Within r2SCAN, Ca8RhSn2 (space group C2/m, monoclinic) is found to have a mean ε2 over 800–2500 nm (interband only, no Drude term) of 20.